Computed values

| formula | space group | theory | result | experimental value |
|---|---|---|---|---|
| RuIr2O7 | P21212 | r2SCAN+rVV10 | volumetric mass density 9.49 g/cm³; E_hull (compound itself excluded from the hull) 20 meV per atom; E_coh 5.14 eV per atom; total DOS at the Fermi energy 0.48 per eV per atom | - |
| Cu₂PdSb₂ | P1, No. 1 | r2SCAN+rVV10 | volumetric mass density 8.67 g/cm³; E_hull (compound itself excluded from the hull) 49 meV per atom; E_coh 3.82 eV per atom; total DOS at the Fermi energy 0.29 per eV per atom | - |
| CoInIrS₄ | Imma, No. 74 | r2SCAN+rVV10 | volumetric mass density 6.40 g/cm³; E_hull (compound itself excluded from the hull) 43 meV per atom; E_coh 4.50 eV per atom; total DOS at the Fermi energy 0.05 per eV per atom | - |
| Si₂VW | Pmn2₁, No. 31 | DFT (PBEsol) | volumetric mass density 9.05 g/cm³; total DOS at the Fermi energy 0.29 per eV per atom | - |
| CoInLaO₅ | Pbam, No. 55 | r2SCAN+U | volumetric mass density 6.39 g/cm³; E_hull (compound itself excluded from the hull) 44 meV per atom | - |
| CoFe₃Ir₂ | Cmmm, No. 65 | r2SCAN meta-GGA | volumetric mass density 13.07 g/cm³; E_hull (compound itself excluded from the hull) 145 meV per atom; E_coh 5.56 eV per atom; total DOS at the Fermi energy 0.69 per eV per atom | - |
| AgAsInO₅ | P2₁/c, No. 14 | r2SCAN+rVV10 | volumetric mass density 6.04 g/cm³; E_hull (compound itself excluded from the hull) 64 meV per atom; E_coh 4.13 eV per atom | - |
| CuTcN2 | P-6m2 | r2SCAN meta-GGA | volumetric mass density 7.48 g/cm³; E_coh 5.04 eV per atom | - |
| AgCSc | I4/mmm, No. 139 | r2SCAN meta-GGA | volumetric mass density 5.44 g/cm³; E_hull (compound itself excluded from the hull) 296 meV per atom; E_coh 4.94 eV per atom; total DOS at the Fermi energy 0.17 per eV per atom | - |
| FeMn₃ | P4/mmm, No. 123 | r2SCAN meta-GGA | volumetric mass density 7.00 g/cm³; E_hull (compound itself excluded from the hull) 49 meV per atom; E_coh 3.54 eV per atom; total DOS at the Fermi energy 0.44 per eV per atom | - |
| ScHfPt6 | R-3m | MS2 | volumetric mass density 18.57 g/cm³; total DOS at the Fermi energy 0.58 per eV per atom | - |
| CoSbO2(PO4) | P-1 | r2SCAN+U+rVV10 | volumetric mass density 5.04 g/cm³; E_hull (compound itself excluded from the hull) 116 meV per atom | - |
| MgMnTa₂ | P4/mmm, No. 123 | r2SCAN meta-GGA | volumetric mass density 10.41 g/cm³; E_hull (compound itself excluded from the hull) 79 meV per atom; E_coh 5.20 eV per atom; total DOS at the Fermi energy 0.49 per eV per atom | - |
| Mo₂Pt₃ | Immm, No. 71 | r2SCAN meta-GGA | volumetric mass density 17.02 g/cm³; E_coh 5.98 eV per atom; total DOS at the Fermi energy 0.737 per eV per atom | - |
| CuNb₂O₆ (copper niobate) | I4₁/amd, No. 141 | r2SCAN meta-GGA | volumetric mass density 5.04 g/cm³; E_coh 6.11 eV per atom | CuNb2O6 (phase not stated): density 5.6 g/cm³ |
| B₄CoTa₃ | Pmmn, No. 59 | r2SCAN meta-GGA | volumetric mass density 12.91 g/cm³; E_hull (compound itself excluded from the hull) 43 meV per atom; E_coh 7.38 eV per atom; total DOS at the Fermi energy 0.26 per eV per atom | - |
| Al₆N₃O | P3m1, No. 156 | r2SCAN meta-GGA | volumetric mass density 2.78 g/cm³; E_hull (compound itself excluded from the hull) 263 meV per atom; E_coh 5.14 eV per atom; total DOS at the Fermi energy 0.13 per eV per atom | - |
| Cu₂O₆SeSi | P1̄, No. 2 | r2SCAN+rVV10 | volumetric mass density 4.24 g/cm³; E_hull (compound itself excluded from the hull) 40 meV per atom; E_coh 4.74 eV per atom | - |
| GeIn | P1̄, No. 2 | r2SCAN meta-GGA | volumetric mass density 6.11 g/cm³; E_coh 3.12 eV per atom; total DOS at the Fermi energy 0.28 per eV per atom | - |
| AlMnO₅Zr | P4mm, No. 99 | r2SCAN+U | volumetric mass density 4.10 g/cm³; E_hull (compound itself excluded from the hull) 324 meV per atom; total DOS at the Fermi energy 0.21 per eV per atom | - |
| MnZrNbN2 | P4/nmm | r2SCAN meta-GGA | volumetric mass density 7.40 g/cm³; E_hull (compound itself excluded from the hull) 83 meV per atom; E_coh 6.22 eV per atom; total DOS at the Fermi energy 0.31 per eV per atom | - |
| Al₂CuSiTe₆ | R3̄m, No. 166 | r2SCAN+rVV10 | volumetric mass density 5.85 g/cm³; E_hull (compound itself excluded from the hull) 151 meV per atom; E_coh 3.32 eV per atom; total DOS at the Fermi energy 0.49 per eV per atom | - |
| As₂Ga₂Zn | P6₃/mmc, No. 194 | r2SCAN+rVV10 | volumetric mass density 5.66 g/cm³; E_hull (compound itself excluded from the hull) 315 meV per atom; E_coh 2.81 eV per atom; total DOS at the Fermi energy 0.28 per eV per atom | - |
| GaIr₈Ti₃ | P4/mmm, No. 123 | r2SCAN meta-GGA | volumetric mass density 16.99 g/cm³; E_hull (compound itself excluded from the hull) 7 meV per atom; E_coh 6.96 eV per atom; total DOS at the Fermi energy 0.34 per eV per atom | - |